First-principles data

In2AlN3 [P3m1], neutral F interstitial, 36-atom cell by DFT (PBE) → displacement d_max of the most displaced host atom 1.171 Å
manganese disulphide (MnS2) [P-1], 2D sheet, 2-layer by r2SCAN+rVV10 (remark: doubtful) → ionization energy 5.86 eV
(010) ordered Sc0.75In0.25N surface [C2/m], 8.1 Å thick film by DFT (PBE) → computed bandgap 0.44 eV
AlInO3 [R3m], neutral In vacancy (VIn), 35 atoms per supercell, pure elements as reference by PBE+D3 (remark: doubtful: it includes the strain energy of another functional's geometry) → formation enthalpy 7.71 eV